the first transition state in the aqueous cleavage of the Si-O bond of Si(CH3)2(OH)-OSiH3 (a cluster model of a low-k organosilicate) by HF with HCl, 3 further explicit waters, etchant at 1 mol/L, its parts already together, associative path; at this point: Si-F forms and H transfer | B3LYP-D4/C-PCM | Si-O bond distance (bond to the leaving group) 1.649 angstrom | imaginary frequency magnitude 244 1/cm | length of the partially formed Si-F bond 2.181 angstrom | forming bond–leaving group bond angle 82 degrees
activated complex in the gas-phase reaction between Si(CH3)3(OCH3) and SiCl(OSiH3)3 yielding SiCl(CH3)3 and Si(OCH3)(OSiH3)3, singlet path; second reactant: a molecular model of a chloride; surface modeled: silica | ωB97X-D3(BJ) | r_Si–O (forming bond) 1.68 angstrom | Mayer bond order between the bond-forming Si and O atoms 0.93
intermediate of the gas-phase ligand exchange Pt(acac)2 + SiH(CH3)3 → PtH(acac) + Si(CH3)3(OC(CH3)(CHC(CH3)(O))), singlet, whose only reacting bonds are the old Pt-O and the new Pt-H; acac: acetylacetonate | ωB97X-D3(BJ) | silicon–oxygen distance for the bond that the reaction forms 2.97 angstrom | Mayer bond order of the Si–O bond formed in the reaction 0.05
second TS in the aqueous Si-O bond-breaking reaction between H3PO4 and the SiF3-OSi(OH)3 cluster model of SiO2, 6 further explicit waters, etchant at 1 mol/L, associative path; at this point: Si-O forms | B3LYP-D4/C-PCM | Si-O bond distance (bond to the leaving group) 1.640 angstrom | imaginary frequency magnitude 58 1/cm | length of the partially formed Si-O bond 3.046 angstrom | forming bond–leaving group bond angle 179 degrees
the third transition state in the aqueous cleavage of the Si-O bond of Si(CH2CH2CF3)(OH)2-OSiH3 (a cluster model of a low-k film or a silane's monolayer) by HF with H3O⁺, 3 further explicit waters, etchant at 1 mol/L, its parts already together, associative path; at this point: H transfer | B3LYP-D4/C-PCM | Si-O bond distance (bond to the leaving group) 1.975 angstrom | imaginary frequency magnitude 335 1/cm
intermediate in the aqueous cleavage of the Si-O bond of Si(C2H5)(CH3)2-OSiH3 (a cluster model of a silylated oxide or low-k film) by HF2⁻, 3 further explicit waters, etchant at 1 mol/L, associative path; at this point: adduct | B3LYP-D4/C-PCM | Si-O bond distance (bond to the leaving group) 1.882 angstrom | Si–F distance to the incoming group 1.982 angstrom | angle of the new bond relative to the bond to the leaving group 177 degrees
second intermediate in the aqueous cleavage of the Si-O bond of Si(CH3)(OH)2-OSi(OH)3 (a cluster model of a low-k organosilicate) by HF2⁻ with NH4⁺, 3 further explicit waters, etchant at 1 mol/L, its parts already together, associative path; at this point: adduct | B3LYP-D4/C-PCM | Si-O bond distance (bond to the leaving group) 1.740 angstrom | Si–F distance to the incoming group 1.773 angstrom | angle of the new bond relative to the bond to the leaving group 171 degrees
fifth transition state in the aqueous cleavage of the Si-O bond of SiF3-OSiH3 (a cluster model of SiO2) by F⁻, 6 further explicit waters, etchant at 1 mol/L, associative path; at this point: Si-O breaks | B3LYP-D4/C-PCM | Si-O bond distance (bond to the leaving group) 2.642 angstrom | imaginary frequency magnitude 50 1/cm
Si(OH)F2-OSiH3 + H2O (aq), TS3 of Si-O cleavage, SiO2 cluster model, 2 further explicit waters, in pure water, associative path; at this point: Si-O breaks | B3LYP-D4/C-PCM | Si-O bond distance (bond to the leaving group) 2.240 angstrom | imaginary frequency magnitude 132 1/cm
the first transition state in the aqueous cleavage of the Si-O bond of SiF3-OSi(OH)3 (a cluster model of SiO2) by HF, no further explicit waters, etchant at 1 mol/L, associative path; at this point: Si-F forms and H transfer | B3LYP-D4/C-PCM | Si-O bond distance (bond to the leaving group) 1.693 angstrom | imaginary frequency magnitude 1092 1/cm | length of the partially formed Si-F bond 1.961 angstrom | forming bond–leaving group bond angle 72 degrees
second transition state in the aqueous cleavage of the Si-O bond of Si(NH2)(OH)2-OSiH3 (a cluster model of silicon oxynitride) by OH⁻ with N(CH3)4⁺, 3 further explicit waters, etchant at 1 mol/L, its parts already together, associative path; at this point: H transfer | B3LYP-D4/C-PCM | Si-O bond distance (bond to the leaving group) 1.791 angstrom | imaginary frequency magnitude 608 1/cm
second transition state in the aqueous cleavage of the Si-O bond of Si(C(CH3)3)(OH)2-OSiH3 (a cluster model of a low-k film or a silane's monolayer) by water, 3 further explicit waters, in pure water, associative path; at this point: Si-O breaks and H transfer | B3LYP-D4/C-PCM | Si-O bond distance (bond to the leaving group) 1.885 angstrom | imaginary frequency magnitude 184 1/cm